{"compound": "ordered Mo₀.₄W₀.₆C", "space_group": "#38", "method": "MACE-MPA-0 (machine-learned potential)", "Voigt–Reuss–Hill shear modulus [GPa]": 211.6, "Hill-averaged Young's modulus [GPa]": 545.9, "polycrystalline Poisson's ratio ν (Hill average)": 0.290, "isotropic aggregate VP [km s⁻¹]": 7.422, "aggregate shear-wave velocity VS [km s⁻¹]": 4.035, "θD^el [K]": 616.6}
{"compound": "B₂F₂PbS₃", "space_group": "#157", "method": "rVV10", "Voigt–Reuss–Hill shear modulus [GPa]": 23.02, "Hill-averaged Young's modulus [GPa]": 57.31, "C11 [GPa]": 110.5, "C12 [GPa]": 23.95, "C13 [GPa]": 14.55, "C33 [GPa]": 44.33}